Simulation summary

Calculations on a (100)-oriented SrNbIr surface [P4/nmm] (9.1-Å-thick slab) with DFT (PBEsol) yield a work function of 3.29 eV.
With r2SCAN meta-GGA, we obtain for C_N (next to 3 Zr) in Zr3Si3N8 [R3] (sublattice concentration 1/16) a computed widest gap near the Fermi level of 1.682 eV and a computed gap between filled and empty levels of 0.715 eV.
Calculations on a (11-20) film of BaTiF6 (about 7 Å thick) with HSE06 hybrid DFT yield an ionization potential of 10.89 eV.
With r2SCAN meta-GGA, we obtain for neutral V_Ti in Ti2MoAu [Fm-3m] (simulation box of 32 atoms) a mean outward shift of the defect site's first shell of neighbours of -0.023 Å and a largest shift of a host atom of 0.039 Å.
With r²SCAN+rVV10, we obtain for the (100) surface of CaNi4Sb2 [I4/mcm] (7.6 Å film) a computed band gap of 0.00 eV.
With DFT (PBEsol), we obtain for Li2Ni13Au5 [P1] (closely spaced dopants) a density of states within about 0.4 eV of the Fermi level of 1.332 states/eV per atom, a spin polarisation near the Fermi level of -49.02 %, a net spin moment of the cell of 6.065 μB, a largest spin moment on one atom of 0.490 μB and an interaction energy of the pair (negative for attraction) of 0.035 eV.
Calculations on a (010)-oriented TiW3 surface [Immm] (8.9-Å-thick slab) with DFT-LDA yield a density of states within about 0.2 eV of the Fermi level of 0.993 states/eV per atom.
Calculations on Bi_Te (site 2 of 3) in ordered Cd0.25Hg0.75Te [Pmn2_1] (sublattice concentration 1/16) with vdW-DF3-opt1 yield a substitution energy of 1.16 eV.
Calculations on a (100)-oriented ordered Hg0.75Zn0.25Se surface [I-42m] (9.0-Å-thick slab) with GAM (remark: doubtful: it includes the strain energy of another functional's geometry) yield a surface energy of 0.36 J/m².
With DFT (PBEsol), we obtain for a (10-10)-oriented YIrBi surface [P-62m] (13.1-Å-thick slab) a density of states within about 0.2 eV of the Fermi level of 0.570 states/eV per atom.
With vdW-DF3-opt2, we obtain for a neutral In interstitial in Sc3Ru2In3 [P31m] (24-atom cell) a density of states within about 0.4 eV of the Fermi level of 0.695 states/eV per atom.
Calculations on Ga6Al2AsSb7 [Cm] with r2SCAN meta-GGA yield a lattice constant a of 29.24 Å, a lattice constant b of 4.291 Å, a lattice constant c of 7.423 Å and a β of the conventional cell of 104.7 °.
Calculations on Ga2AlB5N8 [R3m] with r²SCAN+D3(BJ) yield a formation energy of -0.84 eV per atom.
Measurements on undoped HfO2 (monoclinic, P21/c) find a band gap of 5.7 eV. With HSE06 hybrid DFT, we obtain for H_O (4-fold site) in o-hafnium oxide [Pca2_1] (dopant: H, 12.5%) a computed widest gap near the Fermi level of 3.422 eV, a computed gap between filled and empty levels of 0.911 eV, a net spin moment of the cell of 1 μB and a largest spin moment on one atom of 0.088 μB.
Calculations on Hf2WTiO8 [Immm] with HSE06 hybrid DFT (remark: doubtful: it includes the strain energy of another functional's geometry) yield a formation energy of -2.99 eV per atom.
Calculations on a neutral Hf vacancy (14-fold site) in Hf5Fe2Au [I4/mcm] (32-atom cell) with r2SCAN meta-GGA yield a mean outward shift of the defect site's first shell of neighbours of -0.040 Å and a largest shift of a host atom of 0.142 Å.
With HISS+SOC, we obtain for a (0001)-oriented Rh2Pd surface [P-3m1] (19.8-Å-thick slab) a work function of 4.88 eV.
With MACE-MPA-0 (machine-learned potential), we obtain for Cr9Co2Ir [Immm] a formation energy of 0.09 eV per atom.
With r2SCAN meta-GGA, we obtain for Bi2Si3O8Br [P1] (far pair) (remark: doubtful: the cells may be in different spin or electronic states, so their differences needn't come from the stated change) an interaction energy of the pair (negative for attraction) of -4.895 eV.
With SG4, we obtain for a (10-10)-oriented Sc2ZrAl6 surface [P6/mmm] (13.3-Å-thick slab) a density of states within about 0.2 eV of the Fermi level of 0.472 states/eV per atom.
With r2SCAN meta-GGA, we obtain for TaSiC2 [P1] a density of states within about 0.4 eV of the Fermi level of 0.309 states/eV per atom.
With rMS-RPBEl, we obtain for Ti_Cr in HfWCr4 [F-43m] (sublattice concentration 1/16) a density of states within about 0.4 eV of the Fermi level of 0.854 states/eV per atom.
With HSE06 hybrid DFT, we obtain for Ca_K (site 1 of 2) in Cs3RbK2Sb2 [P3m1] (sublattice concentration 1/8) a computed widest gap near the Fermi level of 0.271 eV and a largest spin moment on one atom of 0.056 μB.
With DFT (PBEsol), we obtain for Zr11TiPdIn3 [P4mm] a density of states within about 0.4 eV of the Fermi level of 1.042 states/eV per atom.